DFT results

compound	symmetry	functional	heat of formation [eV/atom]
triclinic Cu2C3S3	No. 2	GGA-PBEsol	0.0